Simulation summary

Sc3Zr2NbN6 (C2/m) | DFT (r2SCAN) | average net Bader charge per Sc atom: 1.80 e | average net Bader charge per Zr atom: 2.10 e | average net Bader charge per Nb atom: 1.83 e | average net Bader charge per N atom: -1.91 e
Fe3Pt2 (Fdd2) | DFT (r2SCAN) | average net Bader charge per Fe atom: 0.63 e | average net Bader charge per Pt atom: -0.94 e
Sc5Ni4Si6 (Immm) | DFT (r2SCAN) | average net Bader charge per Sc atom: 1.54 e | average net Bader charge per Ni atom: -0.70 e | average net Bader charge per Si atom: -0.82 e
CdGaIO6 (P-31c) | DFT (r2SCAN) | average net Bader charge per Cd atom: 1.46 e | average net Bader charge per Ga atom: 2.03 e | average net Bader charge per I atom: 3.64 e | average net Bader charge per O atom: -1.19 e
CaRhPt (Imma) | DFT (r2SCAN) | average net Bader charge per Ca atom: 1.38 e | average net Bader charge per Rh atom: -0.52 e | average net Bader charge per Pt atom: -0.86 e
YCu6O8Cl (Fm-3m) | DFT (r2SCAN) | average net Bader charge per Y atom: 2.26 e | average net Bader charge per Cu atom: 1.21 e | average net Bader charge per Cl atom: -0.77 e | average net Bader charge per O atom: -1.10 e
LaIn2Ge (P4mm) | DFT (r2SCAN) | average net Bader charge per La atom: 1.41 e | average net Bader charge per In atom: -0.17 e | average net Bader charge per Ge atom: -1.07 e
BiMgInBr6 (P-31c) | r²SCAN+rVV10 | average net Bader charge per Bi atom: 1.53 e | average net Bader charge per Mg atom: 1.71 e | average net Bader charge per In atom: 0.78 e | average net Bader charge per Br atom: -0.67 e
chromium antimony triselenide (P2_1/m) | r²SCAN+rVV10 | average net Bader charge per Cr atom: 1.23 e | average net Bader charge per Sb atom: 1.00 e | average net Bader charge per Se atom: -0.74 e
La2ZnGa2 (C2/m) | DFT (r2SCAN) | average net Bader charge per La atom: 1.27 e | average net Bader charge per Zn atom: -0.49 e | average net Bader charge per Ga atom: -1.03 e
Fr2PbPoSe (P21/m) | r²SCAN+rVV10 | average net Bader charge per Fr atom: 0.76 e | average net Bader charge per Pb atom: 0.52 e | average net Bader charge per Po atom: -0.91 e | average net Bader charge per Se atom: -1.13 e
Sr2FePdO6 (R-3) | r²SCAN+U | average net Bader charge per Sr atom: 1.63 e | average net Bader charge per Fe atom: 1.94 e | average net Bader charge per Pd atom: 1.56 e | average net Bader charge per O atom: -1.13 e